{"formula": "beta-gallium oxide", "case": "N-for-O substitution, O sublattice position coordinated by 3 Ga atoms, mean separation 1.87 Å, total spin magnetization 1 μB (charge state 0), 0 μB (charge state -1), metastable state of the -1 defect", "xc": "r2SCAN + one-dimensional multiphonon theory with HSE06 coupling", "remark": "the host also self-traps holes; from an extrapolated curve; other routes probably dominate; such values missed their lab check badly, and real capture can be far faster", "direct multiphonon-emission cross section for valence-band hole capture at room temperature, q = -1 [cm²]": 2.2e-17}